## KYSn2O6 in P4/mmm, no. 123
MACE-MPA-0 (machine-learned potential) results
formation energy from the elements: -2.17 eV/atom

## ZrPtS4 in P2/m, no. 10, -0.75% biaxial strain in the (100) plane
r²SCAN results
harmonic mean of the directional hole effective masses: 0.636 mₑ

## Nd2MnO4 in I4/mmm, no. 139
r²SCAN results
remark: doubtful: differences from other cells or methods may come from unequal k-meshes, smearings or other settings
max. atomic spin moment ms: 3.587 Bohr magnetons

## MnSbS3 in R-3, -2.4% biaxial strain in the (0001) plane
rVV10 results
mean atomic volume: 20.6 Å³ per atom

## MoReS2Te2 in P-6m2, no. 187
PBE+rVV10L results
density of states N(E) averaged over approximately EF ± 0.2 eV: 0.365 states/eV per atom

## δ-molybdenum mononitride in P6_3mc, no. 186, at 10 GPa, started as P63mc
PBE results
density ρ: 9.270 g/cm3
mean nearest-neighbour distance: 2.137 angstrom
minimum Mo–neighbor distance d_min: 2.123 angstrom
experiment: MoN (hexagonal) at ambient pressure: density = 9.18 g/cm³ (theoretical (full) density)

## hafnium titanate (HfTiO4) in P-4m2, no. 115
MACE-MPA-0 (machine-learned potential) results
wavenumber of the lowest-lying optical phonon at the Brillouin zone centre (negative if imaginary): -125.2 cm⁻¹

## Sr2TiSnO6 in I4/m, +1.5% uniaxial strain along [001]
rigid-ion Morse (force field) results
mean atomic volume: 12.8 Å³ per atom

## VPtTe4 in P2/m, no. 10
PBE+D3(BJ) results
mean atomic volume: 24.6 Å³ per atom

## Co3PdPt2 in P3m1
PBE results
mean atomic volume: 13.5 Å³ per atom

## SnSi6C7 in R3m, no. 160, -1.2% uniaxial strain along [0001]
PBEsol results
mean atomic volume: 11.0 Å³ per atom

## NdMo6Te8 in R-3
PET-OMat-S (machine-learned potential) results
formation energy from the elements: -0.40 eV/atom